Simulation summary

octafluorocyclobutane adsorbed on bare AlN(10-10), undissociated, 1.08 molecules/nm² by RPBE-D3//r2SCAN+rVV10 (remark: not checked against measurements) => energy of adsorption, negative when adsorption is favorable -0.33 eV
SiH2I2 adsorbate on the CoSi(100) slab with mixed Co–Si termination and a pre-existing adlayer of 4.3 PF3 units per nm², cell cross-section 1.17 nm^2 by RPBE//rev-vdW-DF2 (remark: the same calculation in rev-vdW-DF2 missed its lab check on clean surfaces) => Ead (negative = bound) 0.28 eV
chd adsorbed on Ru(0001) precovered with 1.3 dmpd per nm², 1.59 nm² cell, chd: 1,3-cyclohexadiene, dmpd: 2,4-dimethylpentadienyl by rev-vdW-DF2 (remark: this method missed its lab check on clean surfaces) => Ead (negative = bound) -2.12 eV
Si2Cl6 adsorbate on the Si termination of Mo3Si(110) with an existing N(CH3)2 adlayer (3.0 N(CH3)2 nm⁻²), cell cross-section 1.35 nm^2 by r2SCAN+rVV10//rev-vdW-DF2 (remark: the same calculation in rev-vdW-DF2 missed its lab check on clean surfaces) => Ead (negative = bound) -0.49 eV
Ru(EtCp)2 adsorbed on hydroxylated monoclinic HfO2(-111), with 2.3 terminal OH, 2.3 bridging OH and 2.3 H2O per nm², undissociated, 0.76 molecules/nm² by r2SCAN+rVV10 (remark: not checked against measurements) => energy of adsorption, negative when adsorption is favorable -0.95 eV
Si2H6 on Si-terminated MnP-type RhSi(011) (cell axes b < a < c) pre-covered with 12.6 Si/nm², cell cross-section 1.58 nm^2 by rev-vdW-DF2 (remark: this method missed its lab check on clean surfaces; the search may have missed a lower arrangement of the layer) => Ead (negative = bound) -0.44 eV
AlEt3 adsorbed on GaN(0001), with NH2 on three in four of the top Ga atoms and NH3 on the rest, coverage 0.95 per nm², intact by HSE06-D3//r2SCAN+rVV10 (remark: not checked against measurements; the slab has an unscreened polarization field; counts from the monomer, though the vapour can be largely dimers) => energy of adsorption, negative when adsorption is favorable -1.23 eV
HfCp(NMe2)3 on bare W(110), undissociated, 0.88 molecules/nm² by r2SCAN+rVV10 (remark: this method missed its lab check; partly dissociated, with a bond stretched by over 18%) => energy of adsorption, negative when adsorption is favorable -4.47 eV
Ir(EtCp)(CO)2 adsorbed on Ir(111) precovered with 1.9 (EtCp) per nm², cell cross-section 1.61 nm^2 by r2SCAN+rVV10//rev-vdW-DF2 (remark: the same calculation in rev-vdW-DF2 missed its lab check on clean surfaces; an adsorbate's ring lies on the surface, and has nearly left its metal) => Ead (negative = bound) -3.53 eV, change in E_ads with respect to the pristine surface (positive = less strongly bound) 0.69 eV
Cl atom on the mixed Al/Rh-terminated RhAl(110) surface bearing 5.9 AlCl/nm², cell cross-section 1.01 nm^2 by rev-vdW-DF2 (remark: this method missed its lab check on clean surfaces; an adsorbed state may be short-lived) => Ead (negative = bound) -2.99 eV, change in E_ads with respect to the pristine surface (positive = less strongly bound) 0.55 eV
Al(C2H5)3 adsorbed on Al-terminated θ-CuAl2(001) precovered with 3.3 (Cp) per nm², 1.83 nm² cell by rev-vdW-DF2 (remark: this method missed its lab check on clean surfaces) => Ead (negative = bound) -1.01 eV
ZrCl4 adsorbed on bare β-Si3N4(10-10), coverage 0.76 per nm², intact by rev-vdW-DF2//r2SCAN+rVV10 (remark: not checked against measurements; the gap nearly closes, so it's sensitive to the cell and method; at best metastable, as a reacted form is lower in r2SCAN+rVV10) => energy of adsorption, negative when adsorption is favorable -0.71 eV
EtCOOH adsorbed on Si(111), with one H on each top Si atom, undissociated, 0.87 molecules/nm² by RPBE-D3//r2SCAN+rVV10 (remark: not checked against measurements) => energy of adsorption, negative when adsorption is favorable -0.25 eV
PtF6 adsorbed on Si-terminated PtSi(011) (axes b < a < c) precovered with 3.8 N(CH3)2 per nm², 1.58 nm² cell by RPBE//rev-vdW-DF2 (remark: the same calculation in rev-vdW-DF2 missed its lab check on clean surfaces; includes a transfer of charge that depends on the cell, and is probably overstated; an adsorbed state may be short-lived; only a state on top of the layer, and a chemisorbed one may have been missed) => Ead (negative = bound) -2.57 eV